Calculated properties

| compound | space group | case | theory | remark | result |
|---|---|---|---|---|---|
| Nb4Ru4CN3 | Amm2, orthorhombic | - | HSEsol | - | density of states within about 0.4 eV of the Fermi level 0.359 states/eV per atom |
| Y6Rh2Al5ZnGe4 | Amm2, orthorhombic | - | r²SCAN | - | density of states within about 0.4 eV of the Fermi level 0.262 states/eV per atom |
| C20H16Br4FeS8Se8 | P-1, triclinic | - | DFT-LDA | - | density of states within about 0.4 eV of the Fermi level 0.118 states/eV per atom; spin polarisation near the Fermi level -40.92 %; largest spin moment on one atom 3.490 μB |
| ordered InP0.5As0.5 | P-3m1, trigonal | P-3m1 ordered phase, 25% dissimilar pairs | r²SCAN | - | density of states within about 0.4 eV of the Fermi level 0.330 states/eV per atom; energy relative to the P-3m1 order with 12% unlike pairs -0.328 meV/atom |
| mawsonite (Cu6Fe2SnS8) | - | - | TM | not the ground state | density of states within about 0.4 eV of the Fermi level 0.426 states/eV per atom; spin polarisation near the Fermi level 40.58 %; largest spin moment on one atom 2.867 μB |
| BaSrZn6In | P3m1, trigonal | - | GGA-PBEsol | - | density of states within about 0.4 eV of the Fermi level 0.467 states/eV per atom |
| LaCrO4 | I41/a | no spin | GGA-PBEsol | - | density of states within about 0.4 eV of the Fermi level 0.756 states/eV per atom; energy relative to the ferromagnetic start 171.4 meV per Cr atom |
| In4ZnS3 | P2/c | - | vdW-DF-cx | - | density of states within about 0.4 eV of the Fermi level 0.290 states/eV per atom |
| Y2ScFe9 | R-3m, rhombohedral | - | v2-sregTM | - | density of states within about 0.4 eV of the Fermi level 1.004 states/eV per atom; spin polarisation near the Fermi level -34.82 %; largest spin moment on one atom 2.384 μB |
| V2Ta4C3N3 | P3m1 | - | HSE | - | density of states within about 0.4 eV of the Fermi level 0.450 states/eV per atom |
| ScTi2VO6 | R3, rhombohedral | R3 ordered phase, 62% dissimilar pairs | GGA-PBEsol | - | density of states within about 0.4 eV of the Fermi level 0.454 states/eV per atom; spin polarisation near the Fermi level 5.66 %; largest spin moment on one atom 2.012 μB |
| Ba4Pd4Li3CdZn4 | R3m | - | AM05 | - | density of states within about 0.4 eV of the Fermi level 0.554 states/eV per atom |